| crystal | space group | system | method | remark | result |
|---|---|---|---|---|---|
| clean (0001) surface of cobalt | - | surface Co atom (bonded to 9 Co, and to Cl of the adsorbate; level with the adsorbate-free surface's top heavy atom; one of 3 alike) beside reacted MoO2Cl2 (split into ClMoO2 (on Co) and Cl (on Co)), coverage 1.19 per nm² | RPBE ΔSCF on r²SCAN+rVV10 geometries | its lab check passed, but had no case like this; other products may be lower; about the mean of a spin-split line | ΔEB(Co 2p3/2) relative to the substrate line -0.20 eV |
| wurtzite GaN with Mg on 16.7% of the cation sites and Si on 16.7% of the cation sites | - | (0001) film at 0% biaxial strain, one quasi-random Ga32Mg8Si8N48 cell | HSE06 on r²SCAN+rVV10 geometries | this method missed its lab check | calculated E_gap (counting any defect levels) 3.03 eV |
| reaction CH3C(CH)OH(a) → CH3C(CH)O(a) + H(a) on RhSi(011) in the MnP structure with Si termination (axes b < a < c) | - | - | RPBE//rev-vdW-DF2 | - | forward activation barrier from the adsorbed reactant 0.87 eV |
| stepped Si(001)-2x1:Cl surface, SB steps, rebonded edge structure | - | reaction Ge2H6(g) + Cl* → GeH3* + GeH3Cl(g) (exchange with a surface group; the two bonds swap partners) at a surface Si atom that is rebonded to a step, 4.73 nm² cell | HSE06-D3(BJ)//r²SCAN+rVV10 | not checked against measurements; other bonds change too; the product isn't quite the equation's | reaction energy after desorption of the gaseous product, relative to the separated reactants 1.34 eV; energy of reaction from isolated reactants to adsorbed products, before any product desorbs 1.02 eV; desorption energy of the gaseous product 0.32 eV |
| AlAs (aluminum arsenide) | - | F_As, charge +2, F relaxed off the site, no free-carrier scattering | PBEsol (partly with r²SCAN force constants) + T-matrix and Boltzmann transport | the same calculation in r2SCAN missed its lab check on dopants that give free carriers; the defect's scattering is probably a little low | phononic thermal conductivity at 300 K with 1 × 10¹⁷ defects per cubic centimeter 70.2 W m⁻¹ K⁻¹; lattice thermal conductivity at 300 K for a defect concentration of 1 × 10¹⁸ cm⁻³ 67.5 W m⁻¹ K⁻¹; lattice thermal conductivity κl (300 K, 1e19 defects/cm³) 51.0 W m⁻¹ K⁻¹; κph (T = 300 K, N_def = 1 × 10²⁰ cm⁻³) 21.5 W m⁻¹ K⁻¹; lattice thermal conductivity at 300 K for a defect concentration of 1 × 10²¹ cm⁻³ 7.05 W m⁻¹ K⁻¹ |
| BN | F-43m | As on N's site | DFT-r2SCAN | this charge state isn't settled | net atomic charge of As from Bader analysis, defect charge state +2 -0.68 e |
| formation of Si(OH)(OSiH3)(NHSiH3)(OP(O)(OH)2) and SiH3(OH) from H3PO4 and Si(OH)(OSiH3)2(NHSiH3) in water | - | undissociated molecules at 1 mol/L in pure water, no explicit solvent | r²SCAN-D4/SMD//B3LYP-D4 | checked against only a few measurements | free-energy change ΔG from reactants to products at 25 °C 9.8 kJ/mol |
| reaction cod* → cyclo[CCH2CH2CHCHCH2CH2CH]* + H* on Ir(111) | - | cod: 1,5-cyclooctadiene | optB88-vdW//rev-vdW-DF2 | not checked against measurements | reaction energy relative to isolated adsorbed species, without coadsorbate interactions -0.35 eV |
| dissociation of adsorbed SiHCl2 into SiCl2* and H* on Si-terminated Mo5Si3(110) | - | - | rev-vdW-DF2 | this method missed its lab check | forward activation barrier from the adsorbed reactant 0.73 eV |
| gas-phase dissociative electron attachment e⁻ + Li(MeCp) → Li + MeCp⁻ | - | - | r²SCAN-D4//ωB97X-D3(BJ) | not checked against measurements | thermodynamic energy threshold E_thr at 0 K 1.78 eV |
| neutral Ar atom interacting with a neutral Ta atom in vacuum | - | lowest electronic state found, relative to the separate atoms | scalar-relativistic ωB97M-V | not checked against measurements; lacks spin-orbit coupling, which matters here | interatomic potential at 1 Å 143.1 eV; interatomic potential at 1.1 Å 94.75 eV; interatomic potential at 1.2 Å 63.45 eV; interatomic potential at 1.3 Å 42.89 eV; interatomic potential at 1.4 Å 29.24 eV; interatomic potential at 1.5 Å 19.99 eV |
| cubic BAs | F-43m | Mo on B's site, charge -1 | DFT-r2SCAN | - | separation between the molybdenum atom and each of its 4 nearest arsenic atoms 2.32 angstrom; longitudinal force constant ΦL(Mo–As) for the 4 As atoms nearest to Mo 16.9 eV/Å² |